DFT results

monoclinic hafnia, Ni atom occupying a Hf lattice site (Ni_{Hf}), total spin moment of 2 μB in the 0 charge state and 1 μB in the -1 charge state by DD-r2SCAN (remark: the spin is unsure) → mass-weighted displacement ΔQ between the charge states (0/-1) 3.50 amu^½ Å, largest displacement of an atom between the charge states (0/-1) 0.18 Å
beta-silicon nitride (space group P63/m), Si self-interstitial (Si_{i}), total spin moment of 0 μB in the 0 charge state and 1 μB in the -1 charge state by HISS (remark: the spin is unsure) → mass-weighted displacement ΔQ between the charge states (0/-1) 3.91 amu^½ Å, largest displacement of an atom between the charge states (0/-1) 0.64 Å
4H-silicon carbide, Pt atom occupying a Si lattice site (Pt_{Si}), at the h site of Si, total magnetic moment 3 μ_B for q = -1 and 2 μ_B for q = -2 by r2SCAN → mass-weighted displacement ΔQ between the charge states (-1/-2) 0.73 amu^½ Å, largest displacement of an atom between the charge states (-1/-2) 0.07 Å